Simulation summary

PBEsol (partly with r2SCAN force constants) + T-matrix run on zinc-blende AlAs (F-43m, no. 216), Sn-for-Al substitution (SnAl), defect charge of +1 (remark: not checked against measurements; the defect's scattering is probably a little low; a weak resonance can come from the cell's size) finished: resonant phonon-scattering frequency = 1.9 THz
DFT-HSE06 run on SiO2 on biaxially strained Si0.75Ge0.25(110) (in-plane lattice constant of Si), Si dangling bond (backed by three Si, a centre of the Pb family) near the interface, within Si0.75Ge0.25, 0.8 Å from interface no. 2 (remark: one site in one model) finished: net spin moment (charge state 0) = 1 μB, length of the Si atom's shortest bond, to Si (charge state 0) = 2.323 Å, intrinsic atomic orbital (IAO) charge of the Si atom (charge state 0) = -0.09 e, largest Hirshfeld spin of one atom, on Si (charge state 0) = 0.55 μB
r2SCAN+rVV10 run on 1,2,4-triazole adsorbed on TiN(111), with a full layer of O in the places of the next N, and H on one O in three, adsorbed without dissociation, 1.08/nm² (remark: an idealized termination) finished: deformation energy of the surface = 0.14 eV, deformation energy of the adsorbate = 0.05 eV, interaction energy of the deformed adsorbate and surface = -1.12 eV, nonlocal dispersion term of the adsorption energy = -0.22 eV
r2SCAN on HSE06 geometries run on monoclinic ZrO2, Cu-for-Zr substitution (CuZr), charge -2, spin 1/2, about C1 symmetry, nucleus: Zr with 7 O at 2.01 to 2.31 Å, 3.6 Å from the atom with the most spin (remark: not checked against measurements) finished: quadrupole coupling eQVzz/h of ⁹¹Zr = -30.2 MHz
r2SCAN ΔSCF on r2SCAN+rVV10 geometries run on bare W(110), C atom (in C3H7Si; bonded to 2 H, C and Si) of reacted Si(nPr)Cl3 (split into C3H7Si (on W) and 3 × Cl (on W)), coverage 0.88 per nm² (remark: its lab check passed, but had no case like this; other products may be lower) finished: core-level C 1s binding energy (from the Fermi level, calibrated to one measured line) = 283.98 eV
r2SCAN with half a core hole run on amorphous In-Ga-Zn oxide (In:Ga:Zn = 3:1:2), O atom (neighbours Ga at 1.90 Å (which has 4 O), Zn at 1.96 Å (3 O), Zn at 2.08 Å (4 O), In at 2.26 Å (5 O); 2.98 Å from the defect) at an O vacancy (charge +2; the missing O was bonded to 1 In and 2 Zn; nearest metals Zn at 2.2 Å, In at 2.6 Å, Zn at 2.9 Å, Zn at 3.2 Å and In at 3.2 Å) (remark: such values missed their lab check; a learned potential made the glass) finished: shift of the onset of the O K-edge absorption (relative to the same atom without the defect) = 0.26 eV, shift of the centroid of the O K-edge absorption (relative to the same atom without the defect) = 0.02 eV
B3LYP-D4/C-PCM run on first transition state in the aqueous cleavage of the Si-Cl bond of SiCl3-Cl by HF, 3 further explicit waters, etchant at 1 mol/L, associative path; at this point: Si-F forms and 2 H transfers finished: Si-Cl distance (bond to the leaving group) = 2.053 Å, magnitude of the imaginary frequency = 215 cm-1, Si-F distance (forming bond) = 2.384 Å, angle between the forming bond and the bond to the leaving group = 80 degrees
DFT-r2SCAN run on a-In–Ga–Zn–O with cation ratio In:Ga:Zn = 2:1:2, Zn atom (bonded to 5 O at 1.96 to 2.29 Å), quenched sample no. 1, free of defects (remark: such values missed their lab check; a learned potential made the glass) finished: quadrupole coupling C_Q of ⁶⁷Zn = -25.5 MHz, field-gradient asymmetry η = 0.57